At the r2SCAN meta-GGA level, one F atom replacing one O atom in amorphous In-Ga oxide (In:Ga atomic ratio 3:1) (at an O site originally bonded to In at 2.13 Å, In at 2.21 Å, In at 2.31 Å, In at 2.64 Å) (remark: a learned potential made the glass; not checked against measurements; one site in one model) shows a Fermi level, counted upwards from the conduction band minimum, at which the ion takes two electrons and parts into a neutral O vacancy and a distant ion (charge +1) of 1.60 eV.
According to DD-PBE0, one F atom replacing one O atom in amorphous Ga-Zn oxide (Ga:Zn atomic ratio 1:5) (at an O site originally bonded to Zn at 1.88 Å, Zn at 1.90 Å, Ga at 1.98 Å) (remark: a learned potential made the glass; not checked against measurements; one site in one model) has a Fermi level, counted upwards from the conduction band minimum, at which the ion takes two electrons and parts into a neutral O vacancy and a distant ion (charge +1) of -0.01 eV.
According to r2SCAN meta-GGA, F on O's site in amorphous In-Ga oxide (In:Ga = 1:5) (at an O site originally bonded to Ga at 1.85 Å, Ga at 1.85 Å, Ga at 1.89 Å) (remark: a learned potential made the glass; not checked against measurements; one site in one model; includes a lasting rearrangement of the glass) has a Fermi level, counted upwards from the conduction band minimum, at which the ion takes two electrons and parts into a neutral O vacancy and a distant ion (charge +1) of 0.39 eV.
According to HSE06 (relaxed in HSE06), the O-site Cl dopant in amorphous InGaZnO (In/Ga/Zn = 4/1/1) (at an O site originally bonded to Zn at 1.96 Å, In at 2.09 Å, In at 2.14 Å, In at 2.20 Å) (remark: a learned potential made the glass; not checked against measurements; one site in one model; includes a lasting rearrangement of the glass) has a Fermi level, counted upwards from the conduction band minimum, at which the ion takes two electrons and parts into a neutral O vacancy and a distant ion (charge +1) of 0.71 eV.
At the HISS level, fluorine substituting for oxygen in amorphous InGaZnO4 generated with a cooling rate of 3 K/ps (at an O site originally bonded to Ga at 1.84 Å, In at 2.06 Å, In at 2.12 Å) (remark: a learned potential made the glass; not checked against measurements; one site in one model) shows a Fermi level, counted upwards from the conduction band minimum, at which the ion takes two electrons and parts into a neutral O vacancy and a distant ion (charge +1) of 0.32 eV.
At the HSE06 hybrid DFT level, F on O's site in amorphous In-Ga oxide (In:Ga = 2:1) (at an O site originally bonded to Ga at 1.86 Å, Ga at 1.94 Å, In at 2.26 Å) (remark: a learned potential made the glass; not checked against measurements; one site in one model) shows a Fermi level, counted upwards from the conduction band minimum, at which the ion takes two electrons and parts into a neutral O vacancy and a distant ion (charge +1) of 1.15 eV.
According to HSE06 (relaxed in HSE06), the O-site F dopant in amorphous InGaZnO (In/Ga/Zn = 3/2/1) (at an O site originally bonded to Ga at 1.89 Å, Zn at 1.94 Å, In at 2.18 Å, In at 2.49 Å) (remark: a learned potential made the glass; not checked against measurements; one site in one model) has a Fermi level, counted upwards from the conduction band minimum, at which the ion takes two electrons and parts into a neutral O vacancy and a distant ion (charge +1) of 0.80 eV.
According to HSE06 (relaxed in HSE06), the O-site F dopant in amorphous InGaZnO (In/Ga/Zn = 1/4/1) (at an O site originally bonded to Ga at 1.83 Å, Ga at 1.87 Å, Ga at 1.97 Å) (remark: a learned potential made the glass; not checked against measurements; one site in one model) has a Fermi level, counted upwards from the conduction band minimum, at which the ion takes two electrons and parts into a neutral O vacancy and a distant ion (charge +1) of 0.38 eV.
According to HSE06 (relaxed in HSE06), the O-site Cl dopant in amorphous InGaZnO (In/Ga/Zn = 5/1/6) (at an O site originally bonded to Zn at 1.91 Å, Zn at 1.93 Å, Zn at 1.94 Å, Zn at 1.98 Å) (remark: a learned potential made the glass; not checked against measurements; one site in one model) has a Fermi level, counted upwards from the conduction band minimum, at which the ion takes two electrons and parts into a neutral O vacancy and a distant ion (charge +1) of 0.48 eV.
According to r2SCAN meta-GGA, F on O's site in amorphous In-Ga-Zn oxide (In:Ga:Zn = 1:1:4) (at an O site originally bonded to Zn at 1.87 Å, Zn at 1.92 Å, Zn at 1.93 Å, In at 2.24 Å) (remark: a learned potential made the glass; not checked against measurements; one site in one model) has a Fermi level, counted upwards from the conduction band minimum, at which the ion takes two electrons and parts into a neutral O vacancy and a distant ion (charge +1) of 0.34 eV.
According to HISS, Cl on O's site in amorphous In-Zn oxide (In:Zn = 1:1) (at an O site originally bonded to Zn at 1.96 Å, In at 2.09 Å, In at 2.14 Å, Zn at 2.22 Å) (remark: a learned potential made the glass; not checked against measurements; one site in one model) has a Fermi level, counted upwards from the conduction band minimum, at which the ion takes two electrons and parts into a neutral O vacancy and a distant ion (charge +1) of 0.54 eV.
According to HISS, the O-site Cl dopant in amorphous InGaZnO (In/Ga/Zn = 3/1/1) (at an O site originally bonded to Zn at 1.96 Å, Zn at 2.06 Å, In at 2.08 Å, Zn at 2.14 Å) (remark: a learned potential made the glass; not checked against measurements; one site in one model) has a Fermi level, counted upwards from the conduction band minimum, at which the ion takes two electrons and parts into a neutral O vacancy and a distant ion (charge +1) of 0.60 eV.
According to HSE06 (relaxed in HSE06), F on O's site in amorphous In-Zn oxide (In:Zn = 2:1) (at an O site originally bonded to In at 2.10 Å, In at 2.18 Å, In at 2.26 Å, In at 2.26 Å) (remark: a learned potential made the glass; not checked against measurements; one site in one model) has a Fermi level, counted upwards from the conduction band minimum, at which the ion takes two electrons and parts into a neutral O vacancy and a distant ion (charge +1) of 0.78 eV.
According to HISS, the fluorine-on-oxygen substitutional defect in In2O3 (amorphous) (at an O site originally bonded to In at 2.06 Å, In at 2.13 Å, In at 2.21 Å, In at 2.44 Å) (remark: a learned potential made the glass; not checked against measurements; one site in one model) has a Fermi level, counted upwards from the conduction band minimum, at which the ion takes two electrons and parts into a neutral O vacancy and a distant ion (charge +1) of 0.16 eV.
At the DD-PBE0 level, the O-site F dopant in amorphous InGaZnO (In/Ga/Zn = 1/3/6) (at an O site originally bonded to Ga at 1.82 Å, Ga at 1.83 Å, Zn at 1.98 Å) (remark: a learned potential made the glass; not checked against measurements; one site in one model) shows a Fermi level, counted upwards from the conduction band minimum, at which the ion takes two electrons and parts into a neutral O vacancy and a distant ion (charge +1) of -0.47 eV.
According to DD-PBE0, the O-site F dopant in amorphous InGaZnO (In/Ga/Zn = 1/2/1) (at an O site originally bonded to Zn at 1.93 Å, Zn at 1.94 Å, Zn at 2.01 Å, Ga at 2.02 Å) (remark: a learned potential made the glass; not checked against measurements; one site in one model) has a Fermi level, counted upwards from the conduction band minimum, at which the ion takes two electrons and parts into a neutral O vacancy and a distant ion (charge +1) of 0.30 eV.
At the DD-PBE0 level, F on O's site in amorphous In-Ga-Zn oxide (In:Ga:Zn = 5:1:3) (at an O site originally bonded to Ga at 1.88 Å, In at 2.16 Å, In at 2.18 Å, In at 2.23 Å) (remark: a learned potential made the glass; not checked against measurements; one site in one model) shows a Fermi level, counted upwards from the conduction band minimum, at which the ion takes two electrons and parts into a neutral O vacancy and a distant ion (charge +1) of 0.73 eV.
At the HSE06 hybrid DFT level, the O-site F dopant in amorphous InGaZnO (In/Ga/Zn = 2/1/2) (at an O site originally bonded to Zn at 1.93 Å, Zn at 1.93 Å, In at 2.16 Å, In at 2.22 Å) (remark: a learned potential made the glass; not checked against measurements; one site in one model) shows a Fermi level, counted upwards from the conduction band minimum, at which the ion takes two electrons and parts into a neutral O vacancy and a distant ion (charge +1) of 1.02 eV.
According to HSE06 (relaxed in HSE06), the O-site F dopant in amorphous InGaZnO (In/Ga/Zn = 2/3/1) (at an O site originally bonded to Ga at 1.91 Å, Zn at 1.95 Å, Zn at 1.98 Å, In at 2.20 Å) (remark: a learned potential made the glass; not checked against measurements; one site in one model; a lower form of another sort isn't counted) has a Fermi level, counted upwards from the conduction band minimum, at which the ion takes two electrons and parts into a neutral O vacancy and a distant ion (charge +1) of 0.20 eV.
According to HSE06 (relaxed in HSE06), the O-site F dopant in amorphous InGaZnO (In/Ga/Zn = 1/3/2) (at an O site originally bonded to Ga at 1.84 Å, Zn at 1.98 Å, Ga at 2.01 Å, Zn at 2.16 Å) (remark: a learned potential made the glass; not checked against measurements; one site in one model) has a Fermi level, counted upwards from the conduction band minimum, at which the ion takes two electrons and parts into a neutral O vacancy and a distant ion (charge +1) of 0.03 eV.
According to HSE06 hybrid DFT, Cl on O's site in amorphous Ga2O3 (at an O site originally bonded to Ga at 1.86 Å, Ga at 1.94 Å, Ga at 2.05 Å, Ga at 2.08 Å) (remark: a learned potential made the glass; not checked against measurements; one site in one model; includes a lasting rearrangement of the glass; a lower form of another sort isn't counted) has a Fermi level, counted upwards from the conduction band minimum, at which the ion takes two electrons and parts into a neutral O vacancy and a distant ion (charge +1) of -0.46 eV.
At the DD-PBE0 level, one Cl atom replacing one O atom in amorphous In-Zn oxide (In:Zn atomic ratio 1:2) (at an O site originally bonded to Zn at 2.02 Å, Zn at 2.04 Å, In at 2.09 Å, In at 2.16 Å) (remark: a learned potential made the glass; not checked against measurements; one site in one model) shows a Fermi level, counted upwards from the conduction band minimum, at which the ion takes two electrons and parts into a neutral O vacancy and a distant ion (charge +1) of 0.08 eV.
At the HSE06 hybrid DFT level, the O-site F dopant in amorphous InGaZnO (In/Ga/Zn = 1/1/2) (at an O site originally bonded to Ga at 1.82 Å, Zn at 1.96 Å, Zn at 1.97 Å) (remark: a learned potential made the glass; not checked against measurements; one site in one model) shows a Fermi level, counted upwards from the conduction band minimum, at which the ion takes two electrons and parts into a neutral O vacancy and a distant ion (charge +1) of 0.47 eV.
According to r2SCAN meta-GGA, one F atom replacing one O atom in amorphous In-Ga oxide (In:Ga atomic ratio 1:2) (at an O site originally bonded to Ga at 1.88 Å, Ga at 1.94 Å, Ga at 2.03 Å, Ga at 2.07 Å) (remark: a learned potential made the glass; not checked against measurements; one site in one model) has a Fermi level, counted upwards from the conduction band minimum, at which the ion takes two electrons and parts into a neutral O vacancy and a distant ion (charge +1) of 0.52 eV.
At the HSE06 (relaxed in HSE06) level, one F atom replacing one O atom in amorphous Ga-Zn oxide (Ga:Zn atomic ratio 1:1) (at an O site originally bonded to Ga at 1.91 Å, Zn at 1.98 Å, Zn at 2.00 Å, Zn at 2.02 Å) (remark: a learned potential made the glass; not checked against measurements; one site in one model) shows a Fermi level, counted upwards from the conduction band minimum, at which the ion takes two electrons and parts into a neutral O vacancy and a distant ion (charge +1) of 0.74 eV.
According to HSE06 (relaxed in HSE06), the O-site F dopant in amorphous InGaZnO (In/Ga/Zn = 3/1/2) (at an O site originally bonded to Ga at 1.80 Å, In at 2.07 Å, In at 2.24 Å) (remark: a learned potential made the glass; not checked against measurements; one site in one model) has a Fermi level, counted upwards from the conduction band minimum, at which the ion takes two electrons and parts into a neutral O vacancy and a distant ion (charge +1) of 0.37 eV.
According to HSE06 hybrid DFT, the O-site F dopant in amorphous InGaZnO (In/Ga/Zn = 4/2/3) (at an O site originally bonded to Ga at 1.82 Å, Zn at 1.97 Å, Zn at 2.02 Å, In at 2.26 Å) (remark: a learned potential made the glass; not checked against measurements; one site in one model) has a Fermi level, counted upwards from the conduction band minimum, at which the ion takes two electrons and parts into a neutral O vacancy and a distant ion (charge +1) of 0.54 eV.
At the r2SCAN meta-GGA level, one Cl atom replacing one O atom in amorphous In-Zn oxide (In:Zn atomic ratio 1:3) (at an O site originally bonded to Zn at 1.92 Å, Zn at 2.15 Å, In at 2.17 Å, In at 2.43 Å) (remark: a learned potential made the glass; not checked against measurements; one site in one model; includes a lasting rearrangement of the glass) shows a Fermi level, counted upwards from the conduction band minimum, at which the ion takes two electrons and parts into a neutral O vacancy and a distant ion (charge +1) of 1.07 eV.